Calculated properties

interface model of monoclinic HfO2(001) on a-SiO2, Hf atom (bonded to 1 H at 1.99 Å and 7 O at 2.07 to 2.39 Å; bonded to the added H; 4.2 Å into the monoclinic HfO2 from the interface) at interstitial H (charge -1; 4.5 Å into the monoclinic HfO2 from the interface) in a stack by r2SCAN ΔSCF on HSE06 geometries (remark: atoms' shifts narrowly missed their lab check; one small model of the interface; the frozen core made Hf's shifts 21% too large in test molecules) → Hf 4f core-level shift (CLS) referenced to the mean binding energy within the m-HfO2 in the absence of the defect -0.47 eV